- silicon [Fd-3m], Rh substituting for Si at the vacancy-type Frank partial dislocation, Burgers vector 1/3⟨111⟩, line along ⟨110⟩, fault plane (111), core structure: 5/7 ring, with every atom fourfold, one defect per 15.4 Å of line: r²SCAN (remark: not checked against measurements) (+1/0) transition level above the bulk valence band maximum for the defect at the dislocation core 0.19 eV, Fermi level above the bulk VBM at which the defect in the bulk changes between charge states +1 and 0 0.43 eV, Fermi level above the bulk VBM at which the defect in the bulk changes between charge states 0 and -1 0.72 eV